crystal  system  theory  remark  result
atomic O adsorbed on 4H-SiC(0001), with one OH on each top Si atom  coverage 1.02 per nm²  r²SCAN+rVV10  an idealized termination; at best metastable, as a reacted form is lower in r2SCAN+rVV10  total Bader charge summed over the adsorbate atoms, net of nuclear charge -0.51 e; VL shift upon adsorption 0.48 eV; size of the Hirshfeld-partitioned spin moment on the adsorbed species 0.00 Bohr magnetons
CoI* on Al/Co-terminated CoAl(110)  -  rev-vdW-DF2  the program warned about an electronic state  q_Bader(ads) -0.74 e; work function change upon adsorption at one adsorbate per 0.91 nm² -0.44 eV; wavenumber of the stiffest harmonic adsorbate mode 210 cm⁻¹
1-dimethylamino-2-methyl-2-propanol adsorbed on bare Cu(111)  coverage 1.14 per nm², intact  r²SCAN+rVV10  -  total Bader charge summed over the adsorbate atoms, net of nuclear charge 0.00 e; adsorption-induced work function change -1.81 eV
Mo(NH3)(CO)5 on Mo/N-terminated β-Mo2N(001)  -  rev-vdW-DF2  -  q_Bader(ads) -2.41 e; work function change upon adsorption at one adsorbate per 1.62 nm² 0.33 eV; wavenumber of the stiffest harmonic adsorbate mode 3461 cm⁻¹
CH2OH on Ni-terminated delta-Ni2Si(100) (axes b < a < c)  -  rev-vdW-DF2  -  q_Bader(ads) -0.20 e; work function change upon adsorption at one adsorbate per 1.05 nm² -0.31 eV; wavenumber of the stiffest harmonic adsorbate mode 3592 cm⁻¹
RuCp2 adsorbed on hydroxylated monoclinic HfO2(-111), with 2.3 terminal OH and 2.3 bridging OH per nm²  coverage 0.76 per nm², intact  r²SCAN+rVV10  -  total Bader charge summed over the adsorbate atoms, net of nuclear charge 0.04 e; VL shift upon adsorption -0.42 eV
Cu(hfac)2 adsorbed on Al-terminated θ-CuAl2(001) precovered with 21.9 Cu per nm²  1.83 nm² cell, hfac: hexafluoroacetylacetonate  rev-vdW-DF2  the surface itself rearranges; the layer rearranges into a lower form than its reference; it may split as it lands; the layer is metastable  q_Bader(ads) -1.29 e; work function change upon adsorption, ΔΦ 0.41 eV; wavenumber of the stiffest harmonic adsorbate mode 3149 cm⁻¹
Ru(EtCp) adsorbed on Ru/Si-terminated CsCl-type RuSi(110)  -  rev-vdW-DF2  -  q_Bader(ads) -0.08 e; work function change upon adsorption at one adsorbate per 0.97 nm² -1.11 eV; wavenumber of the stiffest harmonic adsorbate mode 3147 cm⁻¹